First-principles data

V2AlC (space group P63/mmc), Mn_i diffusion / RPBE on r2SCAN geometries / magnetic moment of Mn (in the lowest state): 1.65 μB
Rh (space group Fm-3m), manganese as a solute on the (111) face, unreconstructed vicinal (332), close-packed B-type steps (triangular microfacet), terrace width 12.3 Å, one Mn per 8.0 Å of step length, Mn adatom at an hcp terrace site / DFT-PBEsol / magnetic moment of Mn: 3.9 μB
VN (space group P-6m2), manganese diffusion by exchange with a vacancy, replacing vanadium, with a vanadium-site vacancy as its partner / PBEsol on r2SCAN geometries / magnetic moment of Mn (at the transition state): 0 μB